Simulation summary

FeCoRh2As4 (Cc, #9) was studied in HSE (remark: doubtful: it includes the strain energy of another functional's geometry), where its E_mix (ref. CoRhAs2 and FeRhAs2, both Pmn21) equals -8.449 meV per atom.